DFT results

DFT-r2SCAN predicts that Ru_Hf in monoclinic HfO2 [P2_1/c] (spin-polarized, total moment 0 μB at charge state -2 and 1 μB at charge state -3) (remark: a lower electronic state was found; one charge is never the lowest (negative U); the carrier changes its orbital on the way; one vibration describes it poorly; the host also self-traps holes; from an extrapolated curve; such barriers missed their lab check, and real ones can be far lower) has a classical hole-capture energy barrier from the crossing of the configuration-coordinate curves, initial charge -3 of 0.82 eV and a Marcus barrier height for hole trapping at the defect with charge -3 of 0.54 eV.
DFT-r2SCAN gives an O atom (bonded to 1 Ga and 3 Zn; 3.15 Å from the defect) at an O vacancy (charge 0; the missing O was bonded to 1 In, 1 Ga and 1 Zn; nearest metals Zn at 2.2 Å, In at 2.2 Å, Ga at 2.6 Å, Zn at 3.2 Å and Zn at 3.3 Å) in low-density non-crystalline InGaZnO4 (mass density 5.53 g/cm³) (remark: such values missed their lab check; a learned potential made the glass; it may ionize in a larger cell) an electric quadrupole coupling constant C_Q of the O-17 nucleus of -2.65 MHz and a quadrupole asymmetry parameter η of 0.82.
r2SCAN+rVV10 gives the reaction O-H* + Si(OEt)4 → O-Si(OEt)3* + EtOH (first ligand exchange) on hydroxylated (101) surface of α-cristobalite SiO2, 4.9 OH nm⁻², all single silanols (in-plane supercell area 1.63 nm²) a QTAIM (Bader) charge of the reacting H atom at the transition state of 0.65 e and a QTAIM (Bader) charge of the reacting Si atom at the transition state of 3.31 e.
r2SCAN on r2SCAN+rVV10 geometries gives a Cl atom (bonded to Hf; Cl-Hf 2.35 Å) of intact adsorbed HfCl4 on bare non-crystalline Al2O3 (at a coverage of 0.90/nm²) (remark: one small patch, and a learned potential made the glass; at best metastable, as a reacted form is lower) a Bader effective charge of chlorine in the ground state of -0.61 e, an atoms-in-molecules (AIM) charge on Cl with the core vacancy present and its charge counted of 0.10 e and an adsorbate Bader electron gain in the core-hole state (overstates charge transfer) of 0.20.
r2SCAN-D4/SMD//B3LYP-D4 with no outer waters gives the aqueous conversion of [Co(OH)4(H2O)2]⁻ (octahedral, singlet) to [Co(OH)4(H2O)]⁻ (trigonal bipyramidal, quintet) (equation balanced using liquid H2O) (remark: not checked against measurements) a ΔG°(25 °C) of -31.2 kJ mol⁻¹.
scalar-relativistic ωB97M-V gives the P–Sr pair (neutral atoms, isolated) (lowest-energy electronic solution found, vs. two non-interacting atoms) (remark: not checked against measurements) an interaction energy ΔE_int at 1.8 Å of 4.436 eV, an interaction energy ΔE_int at 2 Å of 1.304 eV, an interaction energy ΔE_int at 2.2 Å of -0.170 eV and an interaction energy ΔE_int at 2.4 Å of -0.762 eV.
DFT-r2SCAN predicts that Nb [Im-3m] (stretched along [110], otherwise unconstrained) (remark: the structure may change to another form before the highest stress; past the first instability in r2SCAN) has a [001] lateral strain at a longitudinal tensile strain of 15% of -2.5 %, a [001] lateral strain at a longitudinal tensile strain of 17.5% of -3.0 %, a [001] lateral strain at a longitudinal tensile strain of 20% of -3.7 %, a [001] lateral strain at a longitudinal tensile strain of 22.5% of -4.3 %, a [001] lateral strain at a longitudinal tensile strain of 25% of -5.0 % and a [001] lateral strain at a longitudinal tensile strain of 27.5% of -5.5 %.
RPBE gives oxygen at a Σ = 17 (410)[001] symmetrical tilt boundary in an fcc copper bicrystal (solute coverage of one atom per 0.79 nm²) (remark: only its sign in r2SCAN was checked against measurements) a Rice-Wang change in work of separation per solute atom, solute at its most stable site on either fracture surface (negative if embrittling) of -0.91 eV.